Calculated properties

## triclinic Cs2Li2TiO4 [P-1, no. 2], neutral missing oxygen atom (site 2 of 4), 36-atom supercell, elemental reference states
SevenNet-l3i5 (machine-learned potential) results
energy of formation: 5.6 eV

## trigonal Ti5TaAl2C4 [P-3m1, no. 164], neutral missing titanium atom (site 1 of 3), 48-atom supercell, elemental reference states
N12 results
remark: doubtful: it includes the strain energy of another functional's geometry
energy of formation: 5.5 eV

## KAlC2O6 [R-3], neutral Al vacancy, 40-atom cell, from the pure elements
DFT-PBEsol results
energy of formation: 12.2 eV

## orthorhombic MgRhIn2 [Cmcm, no. 63], neutral missing indium atom, 24-atom supercell, elemental reference states
DFT-PBEsol results
energy of formation: 1.6 eV

## tetragonal SrPd3Si [P4/nmm, no. 129], neutral missing palladium atom (9-fold site), 40-atom supercell, elemental reference states
DFT (LDA) results
remark: doubtful: it includes the strain energy of another functional's geometry
energy of formation: 1.5 eV

## cubic Rb3KH4 [Pm-3m, no. 221], neutral missing hydrogen atom (next to 6 Rb), 32-atom supercell, elemental reference states
hybrid DFT (HSE06) results
remark: doubtful: it includes the strain energy of another functional's geometry
energy of formation: 1.0 eV

## tetragonal PdCuSn [I4/mmm, no. 139], neutral copper-on-tin antisite, 30-atom supercell, elemental reference states
SevenNet-0 (machine-learned potential) results
energy of formation: 1.1 eV

## monoclinic CdZn5S5Se [Cm, no. 8], neutral missing sulfur atom (site 2 of 5), 36-atom supercell, elemental reference states
optB88-vdW results
remark: doubtful: it includes the strain energy of another functional's geometry
energy of formation: 3.4 eV

## TiTaNb2Co8 [P-4m2], neutral Nb-on-Co antisite (site 2 of 2), 24-atom cell, from the pure elements
MACE-MPA-0 (machine-learned potential) results
energy of formation: 0.8 eV

## cubic Nb15In [Pm-3m, no. 221], neutral oxygen interstitial, 32-atom cell, In-rich growth conditions
DFT (r2SCAN) results
energy of formation: -3.7 eV

## Zn6S5Se [Pm], neutral Zn vacancy (site 2 of 6), 24-atom cell, from the pure elements
DFT (r2SCAN) results
energy of formation: 4.2 eV

## Sc2IrAl [Fm-3m], neutral Sc vacancy, 32-atom cell, from the pure elements
r²SCAN+SOC results
energy of formation: 0.8 eV